When rhombohedral CuLi3 in R-3m is calculated with r²SCAN, the net magnetic moment μ is 0.00 μ_B/atom.
When tetragonal ZnIrZrLu in P4/nmm is calculated with r²SCAN, the energy above the convex hull of competing phases is 41 meV atom⁻¹ and the D(EF) is 0.41 per eV per atom.
We ran r2SCAN+U on monoclinic FeMoO5P in C2/c and found that its density is 4.54 g/cm^3 and its energy above the convex hull of competing phases is 8 meV atom⁻¹.
When triclinic Be2HBO3F2 in P1 is calculated with HSE, the calculated energy gap is 7.99 eV.
When NaPdTiCl7 in C2/m is calculated with r2SCAN+U, the E_form is -1.43 eV per atom.
We ran HSE06+D3 on SrGeOTeSe in P212121 and found that its net magnetic moment μ is 0.00 μ_B/atom.
We ran r²SCAN on orthorhombic Li12C2O5 in Pmmm and found that its net magnetic moment μ is 0.00 μ_B/atom.
When CsYHgSe3 in Cmcm is calculated with r²SCAN, the density is 5.72 g/cm^3, the energy above the convex hull of competing phases is -6 meV atom⁻¹ and the cohesive energy (E_coh) is 3.60 eV per atom. In the lab, it shows a density of 5.954 g/cm³ (orthorhombic, calculated from X-ray cell).
We ran r2SCAN+D4 on P3N3Br10 in Cm and found that its density is 3.09 g/cm^3 and its energy above the convex hull of competing phases is 79 meV atom⁻¹.
We ran DD-r2SCANH on Mg4TiSi3O12 in P1 and found that its calculated energy gap is 7.86 eV.
When stannite-type InMn2CuSe4 in I-42m is calculated with GGA-PBE, the cell volume per atom is 24.9 Å³ per atom.
When pyrite-type nickel diselenide is calculated with GGA-PBE, the bulk modulus is 88 GPa.
We ran r²SCAN on Cu2PO4 in I-42m (metal: Li, role: cathode) and found that its average discharge voltage to a 1.5 V cutoff vs. Li metal is 3.30 V, its specific capacity for lithium down to 1.5 V is 362 mAh/g, its relative volume change upon reaction with lithium down to 1.5 V is 21 % and its fraction of the capacity that full reduction of Cu could account for is 100 %.
When NaCl2 in C2/m is calculated with r²SCAN, the net magnetic moment μ is 0.00 μ_B/atom.
We ran GGA-PBE on orthorhombic ZnCuTb in Imm2 and found that its E_form is -0.33 eV per atom.
We ran r2SCAN+rVV10 on LiTlPo in Pnma and found that its bulk modulus is 25 GPa.